Computed values

When PbFBr (P4/nmm) is calculated with LAK (remark: doubtful: it includes the strain energy of another functional's geometry), the E − E(Cmcm) is -54.20 meV atom⁻¹. We ran r²SCAN+rVV10 on CuO2 (P42/mnm) (remark: doubtful: it includes the strain energy of another functional's geometry) and found that its E − E(Cmcm) is -91.67 meV atom⁻¹. We ran RPA@r²SCAN on VC (P63/mmc, #194) (initial structure: wurtzite) (remark: doubtful: it includes the strain energy of another functional's geometry) and found that its E − E(Cmcm) is -338.6 meV atom⁻¹.